First-principles data

Compound	Symmetry	Case	Theory	Result
BaSnTeO6	P312	-	r²SCAN	volume per atom 15.9 Å^3/atom
PdSbO4	I41md	(110) slab	r²SCAN	work function Φ 6.97 eV
Sc2Te2Se	P63/mmc	-	r²SCAN	formation energy -1.53 eV/atom
Na5NdO4	Immm	(011) slab	r²SCAN	E_surf 0.47 J/m²
RhNbO4	Pbcn	-	r2SCANh	total magnetic moment per atom 0.00 μB/atom
Sc2ReB3	Cmcm	-	r²SCAN	D_calc 7.41 g/cm3; energy relative to the most stable decomposition products 180 meV atom⁻¹; cohesive energy (E_coh) 6.29 eV/atom; electronic density of states at the Fermi level N(EF) 0.37 per eV per atom
Ga3O4F	Pnnm	hydrogen interstitial defect	derived from HSE06, and from the study of a defect (r2SCAN, against HSE06's band edges)	H⁺ formation energy at the hydrogen donor level 1.73 eV
YHf3N5	Cmcm	(131) slab	GGA-PBEsol	E_surf 1.78 J/m²